Zn5BeS4Te2 (#156)
functional: GGA-PBEsol
lowest optical phonon at the zone centre (negative if imaginary): 34.68 cm⁻¹
mean lattice thermal conductivity at 300 K: 14.60 W/(m K)
lattice thermal conductivity across the c axis at 300 K: 17.20 W/(m K)
mean lattice thermal conductivity at 300 K with a single isotope of each element: 15.48 W/(m K)

NbTa2Mo3 (Amm2)
functional: PET-OMAD-S (machine-learned potential)
lowest optical phonon at the zone centre (negative if imaginary): 112.6 cm⁻¹

MnMgC2O6 (#148), biaxially strained by -1.5% in the (10-10) plane, cell otherwise fixed
functional: r²SCAN
lowest optical phonon at the zone centre (negative if imaginary): 176.4 cm⁻¹

Cu4NbIn (#216)
functional: MACE-MPA-0 (machine-learned potential)
lowest optical phonon at the zone centre (negative if imaginary): 70.74 cm⁻¹

ordered Ba0.8Sr0.2Te (#166)
functional: r²SCAN
lowest optical phonon at the zone centre (negative if imaginary): 35.43 cm⁻¹

BN (#187), pressure: 3 GPa
functional: r2SCAN+rVV10
lowest optical phonon at the zone centre (negative if imaginary): 73.10 cm⁻¹

LiNbO3-type TiMgO3, (10-10) biaxial strain, ε = -1%
functional: GGA-PBEsol
lowest optical phonon at the zone centre (negative if imaginary): 242.5 cm⁻¹
mean electronic relative permittivity: 5.183
long-wavelength refractive index (mean over directions): 2.276
experimental value: unstrained TiMgO3 (geikielite (hexagonal), R-3): refractive index = 2.19 (mean index)

Al4Pt2MoTi (#47)
functional: GGA-PBEsol
lowest optical phonon at the zone centre (negative if imaginary): 78.96 cm⁻¹

Ba2Zn4AlGaGe2 (Amm2), on the lattice of Ba2Zn4AlGaSn2
functional: PET-MAD-S 1.6 (machine-learned potential)
lowest optical phonon at the zone centre (negative if imaginary): 37.34 cm⁻¹

CuTi4Sc (#123)
functional: PET-MAD-S 1.6 (machine-learned potential)
remark: doubtful: it relaxed to a cell whose proportions differ from the given one's by over 8%
lowest optical phonon at the zone centre (negative if imaginary): 103.9 cm⁻¹

Mn2ZrO6 (#162), pressure: 10 GPa
functional: HSE
remark: not the ground state
lowest optical phonon at the zone centre (negative if imaginary): 214.1 cm⁻¹

ordered In0.25Al0.75P (#156)
functional: GGA-PBEsol
lowest optical phonon at the zone centre (negative if imaginary): 56.41 cm⁻¹

HgCd5Se4Te2 (#156)
functional: MACE-MPA-0+D3(BJ) (machine-learned potential)
lowest optical phonon at the zone centre (negative if imaginary): 16.38 cm⁻¹

L10 IrTa
functional: r²SCAN
lowest optical phonon at the zone centre (negative if imaginary): 124.6 cm⁻¹

Cs2KRbPt2C4 (Cm), -3% biaxial strain in the (010) plane, other dimensions held
functional: GGA-PBEsol
lowest optical phonon at the zone centre (negative if imaginary): -26.48 cm⁻¹

SnCuScMg (#216)
functional: HISS
lowest optical phonon at the zone centre (negative if imaginary): 86.32 cm⁻¹

AlZr2Sc (#123)
functional: r²SCAN
lowest optical phonon at the zone centre (negative if imaginary): 163.6 cm⁻¹
resistivity from phonons at 300 K (in the basal plane): 61.70 μΩ cm
resistivity from phonons at 300 K (along c): 46.60 μΩ cm
electron-phonon coupling constant λ: 0.715
electrons' mean free path at 300 K: 3.188 nm

In2CuPSe2 (#119), pressure: 4 GPa
functional: BLYP+SOC
lowest optical phonon at the zone centre (negative if imaginary): 47.46 cm⁻¹

NbLuN2 (#194)
functional: r²SCAN
lowest optical phonon at the zone centre (negative if imaginary): 86.47 cm⁻¹

PtRhRu4 (#187)
functional: PET-MAD-S 1.6 (machine-learned potential)
lowest optical phonon at the zone centre (negative if imaginary): 66.37 cm⁻¹

hexagonal-diamond Ge (#194), +2% strain along the [1-100] axis, no transverse cell relaxation
functional: MACE-MPA-0 (machine-learned potential)
lowest optical phonon at the zone centre (negative if imaginary): 76.34 cm⁻¹

LaLuCu2O2Se2 (P4mm)
functional: GGA-PBEsol
lowest optical phonon at the zone centre (negative if imaginary): 55.78 cm⁻¹

Cu3W (#221)
functional: GGA-PBEsol
lowest optical phonon at the zone centre (negative if imaginary): 121.7 cm⁻¹

SnCd3 (#221)
functional: PET-OMat-S (machine-learned potential)
lowest optical phonon at the zone centre (negative if imaginary): 52.05 cm⁻¹